hexagonal NH<sub>4</sub>In(C<sub>2</sub>O<sub>4</sub>)<sub>2</sub>·2H<sub>2</sub>O (P6<sub>2</sub>22)
functional: r2SCAN+rVV10
root-mean-square displacement of N along one axis at 0 K: 0.089 angstrom
root-mean-square displacement of H along one axis at 0 K: 0.157 angstrom
root-mean-square displacement of In along one axis at 0 K: 0.039 angstrom
root-mean-square displacement of C along one axis at 0 K: 0.058 angstrom
root-mean-square displacement of O along one axis at 0 K: 0.073 angstrom

rhombohedral SrCs<sub>4</sub>I<sub>6</sub> (R-3c)
functional: r2SCAN+rVV10
root-mean-square displacement of Cs along one axis at 0 K: 0.054 angstrom
root-mean-square displacement of Sr along one axis at 0 K: 0.049 angstrom
root-mean-square displacement of I along one axis at 0 K: 0.053 angstrom

tetragonal Ga<sub>2</sub>Mn (P4/mmm)
functional: DFT (r2SCAN)
root-mean-square displacement of Mn along one axis at 0 K: 0.039 angstrom
root-mean-square displacement of Ga along one axis at 0 K: 0.045 angstrom

orthorhombic AlBiAg<sub>2</sub>S<sub>4</sub> (Pmn2<sub>1</sub>)
functional: DFT (r2SCAN)
root-mean-square displacement of Ag along one axis at 0 K: 0.057 angstrom
root-mean-square displacement of Bi along one axis at 0 K: 0.041 angstrom
root-mean-square displacement of Al along one axis at 0 K: 0.054 angstrom
root-mean-square displacement of S along one axis at 0 K: 0.057 angstrom

tetragonal RuNb<sub>2</sub>B<sub>2</sub> (P4/mnc)
functional: DFT (r2SCAN)
root-mean-square displacement of Nb along one axis at 0 K: 0.031 angstrom
root-mean-square displacement of Ru along one axis at 0 K: 0.031 angstrom
root-mean-square displacement of B along one axis at 0 K: 0.056 angstrom

alpha-Cs<sub>3</sub>Sb<sub>2</sub>Cl<sub>9</sub> (P-3m1)
functional: r2SCAN+rVV10
root-mean-square displacement of Cs along one axis at 0 K: 0.056 angstrom
root-mean-square displacement of Sb along one axis at 0 K: 0.043 angstrom
root-mean-square displacement of Cl along one axis at 0 K: 0.073 angstrom

tetragonal GaFe<sub>2</sub>AgTe<sub>4</sub> (I-42m)
functional: r2SCAN+rVV10
root-mean-square displacement of Ag along one axis at 0 K: 0.051 angstrom
root-mean-square displacement of Fe along one axis at 0 K: 0.051 angstrom
root-mean-square displacement of Ga along one axis at 0 K: 0.047 angstrom
root-mean-square displacement of Te along one axis at 0 K: 0.042 angstrom

trigonal Zn<sub>2</sub>YbP<sub>2</sub> (P-3m1)
functional: DFT (r2SCAN)
root-mean-square displacement of Yb along one axis at 0 K: 0.035 angstrom
root-mean-square displacement of Zn along one axis at 0 K: 0.047 angstrom
root-mean-square displacement of P along one axis at 0 K: 0.048 angstrom

zinc-blende MnSe (F-43m)
functional: DFT (r2SCAN)
root-mean-square displacement of Mn along one axis at 0 K: 0.053 angstrom
root-mean-square displacement of Se along one axis at 0 K: 0.047 angstrom

rhombohedral PdAg<sub>6</sub>F<sub>12</sub> (R-3)
functional: DFT (r2SCAN)
root-mean-square displacement of Ag along one axis at 0 K: 0.046 angstrom
root-mean-square displacement of Pd along one axis at 0 K: 0.037 angstrom
root-mean-square displacement of F along one axis at 0 K: 0.076 angstrom

orthorhombic CoLaSrO<sub>4</sub> (Cmcm)
functional: r2SCAN+U
root-mean-square displacement of Sr along one axis at 0 K: 0.037 angstrom
root-mean-square displacement of La along one axis at 0 K: 0.032 angstrom
root-mean-square displacement of Co along one axis at 0 K: 0.033 angstrom
root-mean-square displacement of O along one axis at 0 K: 0.059 angstrom

Ca2SiB2O7 (P-421m)
functional: DFT (r2SCAN)
root-mean-square displacement of Ca along one axis at 0 K: 0.045 angstrom
root-mean-square displacement of Si along one axis at 0 K: 0.039 angstrom
root-mean-square displacement of B along one axis at 0 K: 0.051 angstrom
root-mean-square displacement of O along one axis at 0 K: 0.052 angstrom

monoclinic Al<sub>2</sub>MgTeS<sub>6</sub> (C2/c)
functional: DFT (r2SCAN)
root-mean-square displacement of Mg along one axis at 0 K: 0.062 angstrom
root-mean-square displacement of Al along one axis at 0 K: 0.053 angstrom
root-mean-square displacement of Te along one axis at 0 K: 0.040 angstrom
root-mean-square displacement of S along one axis at 0 K: 0.055 angstrom

orthorhombic Mn<sub>2</sub>SiSe<sub>4</sub> (Pnma)
functional: DFT (r2SCAN)
root-mean-square displacement of Mn along one axis at 0 K: 0.054 angstrom
root-mean-square displacement of Si along one axis at 0 K: 0.049 angstrom
root-mean-square displacement of Se along one axis at 0 K: 0.044 angstrom

orthorhombic PtMgSi (Pnma)
functional: DFT (r2SCAN)
root-mean-square displacement of Mg along one axis at 0 K: 0.060 angstrom
root-mean-square displacement of Pt along one axis at 0 K: 0.034 angstrom
root-mean-square displacement of Si along one axis at 0 K: 0.049 angstrom

Th2Pd2In (P4/mbm)
functional: DFT (r2SCAN)
root-mean-square displacement of Th along one axis at 0 K: 0.032 angstrom
root-mean-square displacement of Pd along one axis at 0 K: 0.042 angstrom
root-mean-square displacement of In along one axis at 0 K: 0.042 angstrom